Calculated properties

- thermal ALD of W on the W(110) surface from alternating pulses of W(C6H6)2 and 1,3-cyclohexadiene (CHD), doses: 10 Pa for 2 s then 100 Pa for 10 s, with 5 s purges, chd: 1,3-cyclohexadiene: a mean-field microkinetic model on RPBE//rev-vdW-DF2 (worse than guessing on published processes) (remark: this model missed its lab check; the model has no sink for the precursor's carbon, so any that stays limits growth; no growth of W, with solid WC favoured; that may be false, as this functional puts deposition too far uphill) net growth per cycle of tungsten at a deposition temperature of 200 °C 0.00 atoms/nm², net growth per cycle of tungsten at a deposition temperature of 300 °C 0.00 atoms/nm², net growth per cycle of tungsten at a deposition temperature of 400 °C 0.0054 atoms/nm²